Calculated properties

| compound | space group | system | theory | remark | result |
|---|---|---|---|---|---|
| Te₂SO₇ | Pmn2₁ | electron self-trapping | r²SCAN+rVV10 | The perfect crystal gains by a distortion that a defect or a carrier set off in another calculation, so it is probably unstable at 0 K, and these numbers are for the undistorted form | trapping energy 1.14 eV; level below conduction band 3.04 eV; distortion energy 1.90 eV; hopping barrier 0.47 eV |
| SrCaSn | Pnma | self-trapped hole polaron | r2SCAN meta-GGA | no self-trapped carrier was found | trapping energy 0.00 eV |
| wolframite-type scandium niobate | - | electron self-trapping | r2SCAN meta-GGA | - | trapping energy 0.40 eV; level below conduction band 1.18 eV; distortion energy 0.78 eV; hopping barrier 0.11 eV |
| K-phase YSiO₂N | C2/c | electron self-trapping | r2SCAN meta-GGA | By its imaginary polar vibration the perfect crystal would distort at 0 K, and these numbers are for the undistorted form | trapping energy 0.35 eV; level below conduction band 1.73 eV; distortion energy 1.38 eV |
| monoclinic copper germanium sulfide | - | self-trapped hole polaron | r2SCAN meta-GGA | no self-trapped carrier was found | trapping energy 0.00 eV |
| GaAl3N4 | P-43m | self-trapped electron | r2SCAN meta-GGA | no self-trapped carrier was found | trapping energy 0.00 eV |
| Cu3Ga3Te4Se2 | C2 | self-trapped hole | r²SCAN+rVV10 | no self-trapped carrier was found | trapping energy 0.00 eV |
| strontium aluminum fluoride | P2₁/c | electron self-trapping | r2SCAN meta-GGA | - | trapping energy 0.47 eV; level below conduction band 4.69 eV; distortion energy 4.22 eV |
| Be2Sn2As3P | C2 | self-trapped electron | r2SCAN meta-GGA | no self-trapped carrier was found | trapping energy 0.00 eV |
| RbDyO₂ | R3̄m | self-trapped hole polaron | r2SCAN meta-GGA | - | trapping energy 0.49 eV; level above valence band 1.33 eV; distortion energy 0.84 eV |
| Y₃IrO₆ | R3̄ | electron self-trapping | r2SCAN meta-GGA | - | trapping energy 1.14 eV; level below conduction band 2.34 eV; distortion energy 1.20 eV |
| Mg2GeO4 | Pnma | self-trapped hole | r2SCAN meta-GGA | - | trapping energy 0.74 eV; level above valence band 2.05 eV; distortion energy 1.31 eV; hopping barrier 0.28 eV |
| Ta₉VO₂₅ | I4̄ | electron self-trapping | r2SCAN meta-GGA | - | trapping energy 0.65 eV; level below conduction band 1.58 eV; distortion energy 0.93 eV; hopping barrier 0.25 eV |